Calculated properties

Ca2YW2O8(AsO4) (I41/a) by r2SCAN shifted to the HSE06 gap → refractive index at long wavelengths 1.96, electronic permittivity 3.84, refractive index at 589 nm 2.00, birefringence at long wavelengths 0.056, birefringence at 589 nm 0.061, Abbe number 40; vs experiment: refractive index = 1.92 (paraniite-(Y), single crystal, at 589 nm, along c)
(H3O)Na3(UO2)2(SeO3)4·H2O (P-1, #2) by r2SCAN+rVV10 shifted to the HSE06 gap → refractive index at long wavelengths 1.80, electronic permittivity 3.24, refractive index at 589 nm 1.84, birefringence at long wavelengths 0.069, birefringence at 589 nm 0.060, Abbe number 28